First-principles data

According to HSE06 ΔSCF on r2SCAN+rVV10 geometries, a surface Al atom (bonded to 3 O, and to Cl of the adsorbate; 0.3 Å above the adsorbate-free surface's top heavy atom; one of 3 alike) beside intact adsorbed InCl3 on bare α-Al2O3(0001) (coverage 0.73 per nm²) (remark: its lab check passed, but had no case like this) has an Al 2p3/2 chemical shift referenced to the substrate's own Al 2p3/2 line of 0.45 eV.

According to HSE06 ΔSCF on r2SCAN+rVV10 geometries, a surface Al atom (bonded to 3 N, and to C of the adsorbate; 1.7 Å below the adsorbate-free surface's top heavy atom; Al-N 1.88 Å, Al-adsorbate C 2.13 Å) beside intact adsorbed GaMe3 on AlN(0001), with three F for every four top Al atoms (coverage 1.00 per nm²) (remark: its lab check passed, but had no case like this; the slab has an unscreened polarization field; the slab's own field lowers the top's lines by roughly 0.55 eV against the substrate's; at best metastable, as a reacted form is lower; a bond of the surface opens) has an Al 2p3/2 chemical shift referenced to the substrate's own Al 2p3/2 line of 0.37 eV.

At the HSE06 ΔSCF on r2SCAN+rVV10 geometries level, an Al atom (bonded to 3 C, and to O of the surface) of intact adsorbed AlMe3 on α-quartz SiO2(10-10) with 7.6 vicinal silanols per nm² (coverage 0.76 per nm²) (remark: not checked against measurements) shows an Al 2p3/2 XPS binding energy relative to that of Al with 3 C neighbours in trimethylaluminium vapour of -1.37 eV.